Calculated properties

rhombohedral Sn4 Ti6 Y1 (R-3m, rhombohedral)
functional: HSE06 hybrid DFT
remark: doubtful: it includes the strain energy of another functional's geometry
heat of formation: -0.46 eV atom⁻¹